the aqueous equilibrium [Co(NH3)(H2O)5]³⁺ + NH3 ⇌ [Co(NH3)2(H2O)4]³⁺ + H2O; ωB97M-V/SMD//B3LYP-D4 with no outer waters (remark: this method missed its lab check; the method's mean absolute error on like measurements is 8.1 log units); log10 of the stability constant at 25 °C: 11.0; ΔG°_rxn(25 °C): -62.8 kJ/mol